Simulation summary

We ran r2SCAN on CoNi2 (Immm) and found that its high-frequency edge of the phonon DOS is 300 cm^-1, its phonon band centre is 211 cm^-1, its Debye temperature from the mean phonon frequency is 404 K, its largest phonon DOS gap is 0 cm^-1, its zero-point energy correction is 39.2 meV per atom and its specific heat at constant volume at 298 K is 0.388 J g⁻¹ K⁻¹.
When MnIn2F8 (C2/m) is calculated with r2SCAN+U, the high-frequency edge of the phonon DOS is 630 cm^-1, the maximum longitudinal phonon frequency at the Gamma point is 630 cm^-1, the phonon band centre is 260 cm^-1, the Debye temperature from the mean phonon frequency is 498 K, the largest phonon DOS gap is 67 cm^-1 and the zero-point energy correction is 48.3 meV per atom.
When CuMoO4 (P-1) is calculated with r2SCAN, the high-frequency edge of the phonon DOS is 989 cm^-1, the maximum longitudinal phonon frequency at the Gamma point is 987 cm^-1, the phonon band centre is 384 cm^-1, the Debye temperature from the mean phonon frequency is 736 K, the largest phonon DOS gap is 41 cm^-1 and the zero-point energy correction is 71.3 meV per atom.
We ran r2SCAN+rVV10 on MgHgTe2 (P3m1) and found that its high-frequency edge of the phonon DOS is 272 cm^-1, its maximum longitudinal phonon frequency at the Gamma point is 270 cm^-1, its phonon band centre is 121 cm^-1, its Debye temperature from the mean phonon frequency is 233 K, its largest phonon DOS gap is 93 cm^-1 and its zero-point energy correction is 22.5 meV per atom.
When Ba4Bi2O9 (P-1) is calculated with r2SCAN, the high-frequency edge of the phonon DOS is 647 cm^-1 and the maximum longitudinal phonon frequency at the Gamma point is 641 cm^-1.
When CsAgNpS3 (Cmcm) is calculated with r2SCAN+rVV10, the high-frequency edge of the phonon DOS is 300 cm^-1, the phonon band centre is 157 cm^-1, the Debye temperature from the mean phonon frequency is 300 K, the largest phonon DOS gap is 64 cm^-1, the zero-point energy correction is 29.1 meV per atom and the specific heat at constant volume at 298 K is 0.245 J g⁻¹ K⁻¹.
We ran r2SCAN+U on Ba2YCr3O7 (Pmmm) and found that its high-frequency edge of the phonon DOS is 722 cm^-1, its maximum longitudinal phonon frequency at the Gamma point is 673 cm^-1, its phonon band centre is 303 cm^-1, its Debye temperature from the mean phonon frequency is 581 K, its largest phonon DOS gap is 0 cm^-1 and its zero-point energy correction is 56.3 meV per atom.
We ran r2SCAN+rVV10 on Ba2FeS3 (Pnma) and found that its high-frequency edge of the phonon DOS is 339 cm^-1, its maximum longitudinal phonon frequency at the Gamma point is 338 cm^-1, its phonon band centre is 163 cm^-1, its Debye temperature from the mean phonon frequency is 313 K, its largest phonon DOS gap is 15 cm^-1 and its zero-point energy correction is 30.3 meV per atom.
When BiBr2Cl (C2/m) is calculated with r2SCAN+rVV10, the high-frequency edge of the phonon DOS is 232 cm^-1 and the maximum longitudinal phonon frequency at the Gamma point is 232 cm^-1.
When full-Heusler Fe2NbAl is calculated with r2SCAN, the high-frequency edge of the phonon DOS is 403 cm^-1, the maximum longitudinal phonon frequency at the Gamma point is 383 cm^-1, the phonon band centre is 263 cm^-1, the Debye temperature from the mean phonon frequency is 505 K, the largest phonon DOS gap is 31 cm^-1 and the zero-point energy correction is 48.9 meV per atom.
We ran r2SCAN on O3-NaRhO2 and found that its high-frequency edge of the phonon DOS is 621 cm^-1, its maximum longitudinal phonon frequency at the Gamma point is 621 cm^-1, its phonon band centre is 354 cm^-1, its Debye temperature from the mean phonon frequency is 679 K, its largest phonon DOS gap is 73 cm^-1 and its zero-point energy correction is 65.9 meV per atom.
We ran r2SCAN+rVV10 on Hg5SeS4 (P3m1) (remark: may be too low, without LO-TO splitting) and found that its high-frequency edge of the phonon DOS is 285 cm^-1.